When a neutral Al interstitial in In7AlSb8 [Amm2] (32-atom cell, from the pure elements) is calculated with HSE06 (remark: doubtful: it includes the strain energy of another functional's geometry), the defect formation energy is 2.4 eV.
We ran GGA-PBEsol on Sr2Y2Au2Se3S3 [Pm] and found that its effective mass of electrons is 0.46 m0.
When Sb substituting for Sn in Pt7Sn [Fm-3m] (1 in 4) is calculated with HSE06, the average DOS within approximately ±0.4 eV of the Fermi level is 0.741 states/eV per atom.
We ran r²SCAN on a (010)-oriented surface of LaVOSe₂ [C2/m, #12] (3.9 Å slab) and found that its average DOS within approximately ±0.2 eV of the Fermi level is 0.138 states/eV per atom, its spin polarization near E_F is 100 % and its maximum local spin moment is 1.940 μ_B.
When Cr substituting for Zr in reidite (ZrSiO₄) [I4₁/a, #88] (substituted fraction x = 1/8) is calculated with HSE06 (remark: doubtful), the calculated widest band gap in the vicinity of the Fermi level is 1.435 eV. In the lab, undoped ZrSiO4 (phase not stated) shows a band gap of 6.5 eV (approximate).
When a neutral Pb vacancy in Zr5Pb3As [P63/mcm] (36-atom cell, from the pure elements) is calculated with AM05 (remark: doubtful: it includes the strain energy of another functional's geometry), the defect formation energy is 3.7 eV.
We ran r2SCAN+rVV10 on the neutral Sn self-interstitial in TiSnPt₂S₈ [P3m1, #156] (supercell size: 36 atoms) (remark: doubtful: the moment doesn't fit the electron count, so bands are partly filled on this k-mesh) and found that its total spin moment per cell is 1.625 μ_B and its maximum local spin moment is 0.457 μ_B.
We ran PBEsol+D3 on a sheet of Si₂Te and found that its work function Φ is 3.8 eV.
When TbTlSe₂ [R3̄m, #166] is calculated with r²SCAN, the magnetic moment is 1.5 μ_B/atom.
When a (110)-oriented surface of Hf₅RuRh₄ [P4/mmm, #123] (7.0 Å slab) is calculated with r²SCAN, the surface energy is 1.8 J/m^2.
When a (001)-oriented surface of MoSi2-type OsAl₂ (12.4 Å slab) is calculated with mTASK, the work function Φ is 2.3 eV.
When CaMgBi [I4/mmm, #139] is calculated with LDA, the average DOS within approximately ±0.2 eV of the Fermi level is 0.237 states/eV per atom.
We ran HSE12s on a (100)-oriented surface of RbLiCl₂ [P4/nmm, #129] (4.7 Å slab) and found that its electron affinity is 1.4 eV.
When the neutral Sn self-interstitial in Pb₆Sn₂Se₇Te [Pm, #6] (32-atom simulation cell, with respect to the elemental phases) is calculated with HSE06 (remark: doubtful: it includes the strain energy of another functional's geometry), the defect formation energy is 2.1 eV.
We ran GGA-PBEsol on a neutral Sb-on-As antisite (site 2 of 2) in InAl4As2Sb3 [Cm] (30-atom cell) and found that its calculated widest band gap in the vicinity of the Fermi level is 0.909 eV and its calculated E_LUMO − E_HOMO is 0.909 eV.
We ran r²SCAN on TaMn [Pm3̄m, #221] and found that its length of lattice vector a is 3.045 Å, its mass density is 13.88 g/cm³, its average nearest-neighbor distance ⟨d_NN⟩ is 2.637 Å and its min. internuclear distance is 2.637 Å.
When the (010) surface of Y2PdGe [P21/m] (12.8 Å film) is calculated with PET-MAD-S 1.6 (machine-learned potential), the surface energy is 1.4 J/m^2.
We ran rVV10 on a sheet of CdI2-type SiS₂ (N = 2 layers) and found that its ionization energy is 6.6 eV.
When a (110)-oriented surface of Cu₄Al [I4/m, #87] (12.2 Å slab) is calculated with GGA-PBEsol, the work function Φ is 4.4 eV.
When Mn₂FeRuNi₂Ga₂ [P4̄m2, #115] is calculated with LDA, the alloy formation enthalpy from the F4̄3m parent compounds MnRuNiGa and MnFeNiGa is -0.655 meV atom⁻¹.
We ran r²SCAN on the neutral vanadium self-interstitial in CsMnVCl₆ [P312, #149] (supercell size: 27 atoms) and found that its average DOS within approximately ±0.4 eV of the Fermi level is 0.328 states/eV per atom, its spin polarization near E_F is 100 %, its total spin moment per cell is 26 μ_B and its maximum local spin moment is 4.536 μ_B.
When a neutral C interstitial in MgLaSn [P4/nmm] (24-atom cell) is calculated with optB88-vdW, the average DOS within approximately ±0.4 eV of the Fermi level is 0.610 states/eV per atom.
We ran r2SCAN+D3(BJ) on Bi8Te9S3 [Pm] and found that its hole eff. mass (directional harmonic avg.) is 0.275 m0 and its alloy formation enthalpy from the Pnma parent compounds Bi₂S₃ and Bi₂Te₃ is 24.09 meV atom⁻¹.
When La₂AsP [P4/mmm, #123] is calculated with GGA-PBEsol, the mean atomic volume is 28 Å^3/atom.